compound	case	method	remark	result
a 2-atom W cluster on bare hexagonal La2O3(0001)	lowest form found, unreacted with the surface	HSE06+D3(BJ)//r2SCAN+rVV10	the same calculation in r2SCAN+rVV10 missed its lab check	binding energy per atom relative to isolated adatoms (positive = bound) 1.44 eV; ΔE for detaching one adatom to infinite separation on the surface 2.89 eV; E_bind per atom, free-atom reference (positive = stable) 3.65 eV
Au2 supported on H-capped Si(111), with a single H atom per top-layer Si atom	lowest-energy configuration found, surface reaction allowed	rev-vdW-DF2	the same calculation in r2SCAN+rVV10 missed its lab check; it reacts with the surface, and a lower structure may well be missing	binding energy per atom relative to isolated adatoms (positive = bound) 0.96 eV
3-atom Pd cluster on the β-Si3N4(10-10) surface terminated by 4.5 NH2 and 4.5 NH per nm²	lowest-energy structure found, unreacted with the surface	PBEsol	the same calculation in r2SCAN+rVV10 missed its lab check; may include a change of the surface itself	binding energy per atom relative to isolated adatoms (positive = bound) 0.36 eV; ΔE for detaching one adatom to infinite separation on the surface 0.76 eV; ΔE per atom relative to bulk metal 2.00 eV; E_bind per atom, free-atom reference (positive = stable) 2.44 eV
adsorbed iron cluster of 3 atoms on clean GaN(10-10)	lowest-energy structure found, unreacted with the surface	rev-vdW-DF2	the same calculation in r2SCAN+rVV10 missed its lab check; the intact adatom is only metastable; a cluster changed between flat and heaped in this method	binding energy per atom relative to isolated adatoms (positive = bound) 0.84 eV; ΔE for detaching one adatom to infinite separation on the surface 1.11 eV
a 6-atom Fe cluster on monolayer 1T-PtSe2	lowest form found, unreacted with the surface	r2SCAN+rVV10	this method missed its lab check; a larger cell may hold a lower, longer shape; rests on an intact structure that is metastable against reacting with the surface	binding energy per atom relative to isolated adatoms (positive = bound) 0.88 eV; ΔE for detaching one adatom to infinite separation on the surface 1.36 eV; ΔE per atom relative to bulk metal 1.82 eV; E_bind per atom, free-atom reference (positive = stable) 3.06 eV; fragmentation energy, N → 3 + 3 atoms, both fragments adsorbed 2.30 eV
a 5-atom Fe cluster on Rh(111)	lowest form found, unreacted with the surface	r2SCAN+rVV10	this method missed its lab check; the slab's magnetism may be an artefact; its magnetic state differs between methods	binding energy per atom relative to isolated adatoms (positive = bound) 0.25 eV; ΔE for detaching one adatom to infinite separation on the surface 0.39 eV; ΔE per atom relative to bulk metal 0.36 eV; E_bind per atom, free-atom reference (positive = stable) 4.53 eV; fragmentation energy, N → 3 + 2 atoms, both fragments adsorbed 0.63 eV
supported Ta2 cluster on low-cristobalite SiO2(101) covered with OSiMe3 at 2.4 groups/nm² and OH at 2.4 groups/nm²	lowest-energy structure found, unreacted with the surface	r2SCAN+rVV10	this method missed its lab check; an atom lies within the surface; may include a change of the surface itself; rests on an intact structure that is metastable against reacting with the surface; the flat form isn't level	binding energy per atom relative to isolated adatoms (positive = bound) 2.31 eV; ΔE for detaching one adatom to infinite separation on the surface 4.62 eV
a 3-atom Mn cluster on bare cubic TaN(100), distorted	lowest form found, unreacted with the surface	r2SCAN+rVV10	this method missed its lab check; a much lower form may have been missed; rests on an intact structure that is metastable against reacting with the surface; the slab's magnetism may be an artefact; a soft, vacancy-free slab, unlike the real crystal	binding energy per atom relative to isolated adatoms (positive = bound) 0.53 eV